Simulation summary

In the lab, CdGeP2 (chalcopyrite, I-42d) shows a band gap of 1.72 eV (300 K, direct, undoped). chalcopyrite CdGeP$_{2}$ (+2.4% biaxial strain in the (110) plane) was studied in HSE, where its calculated lowest direct bandgap equals 1.505 eV, its median photon energy of the optical transitions equals 4.674 eV, its E$_{strain}$ equals 11.34 meV/atom and its average of the two in-plane principal stresses (tension taken as positive) equals 3.345 GPa.